Formula, Symmetry, System, Method, Remark, Result
wurtzite cadmium oxide(10-10), -, on: cation, r²SCAN, with the H2O split, energy change upon H2O adsorption on a metal or metalloid ion -1.30 eV
Mg3Pt(11-20), P63/mmc, -, r²SCAN, -, work function Φ 3.91 eV
YCo4B2C, Cmmm, -, r²SCAN, -, volume per atom 10.9 A^3/atom
CaNiPt4(10-10), P-6m2, -, r²SCAN, "on the CaPt side of (10−10), O next to Ca, H to Ca and Pt", r2SCAN E_act for H2O_ads dissociation 0.08 eV; TS energy for H2O bond scission calculated with the r2SCAN meta-GGA -0.82 eV
Ni13Pt11(10-11), P-3m1, -, r²SCAN, -, surface energy σ 1.79 J/m²
RaPdSi, Pnma, -, r²SCAN, -, density ρ 6.97 g cm⁻³; formation energy with respect to competing phases 63 meV/atom; cohesion energy 4.04 eV atom⁻¹; DOS at the Fermi level 0.44 per eV per atom
Mg2Sc2Ti5O2N7, I4/mmm, -, r2SCAN+rVV10, -, volume per atom 9.8 A^3/atom
Bi2Sc3Zr3N4, Pnnm, -, r²SCAN, -, E_form -1.43 eV atom⁻¹
LiMg2InF8, P2/c, -, r²SCAN, -, volume per atom 11.1 A^3/atom
LaGdBi30O16Se32, Pm, -, r2SCAN+rVV10, -, volume per atom 23.9 A^3/atom
Bi2Se2S, Pnma, -, DD-r2SCANH with spin-orbit coupling, -, calculated energy band gap 1.00 eV
cubic potassium tantalate(211), -, -, r²SCAN, may be polar, surface energy σ 2.43 J/m²
Na26Li2Mg24RhBi25, P4, -, r2SCAN+rVV10, -, bulk modulus B 27 GPa
LiSiB6, Cmce, -, r²SCAN, -, E_form -0.23 eV atom⁻¹
ReIr7(331), Fm-3m, -, r²SCAN, -, surface energy σ 3.02 J/m²
Ag2BeO4, P4/nmm, -, r²SCAN, -, high-frequency dielectric constant ε_∞ (r2SCAN) 9.05
radium carbonate, Pbcm, -, HSE, -, "calculated smallest direct band-gap energy E_g,dir 6.14 eV"
ZrPt5Al, P4/mmm, -, GGA-PBEsol, -, bulk modulus B 217 GPa
SrC2-II, C2/c, -, r2SCAN+rVV10, -, modulus of rigidity 17 GPa; Young's modulus of elasticity 46 GPa
Sc6V7C12, R-3, -, r²SCAN, -, net magnetic moment μ 0.00 μB/atom
CdInAsTe, Pmn21, "neutral Cd vacancy, Cd-rich", r2SCAN+rVV10, -, energy of formation 2.37 eV
CuHg2GaS4, I-4, -, r²SCAN, -, modulus of rigidity 24 GPa; Young's modulus of elasticity 65 GPa
Cd12Zn3InNTe15, R3m, (41-50) surface, r²SCAN, -, surface energy σ 0.42 J/m²
Pd8GeTe, P-4, -, r2SCAN+rVV10, -, E_form -0.25 eV atom⁻¹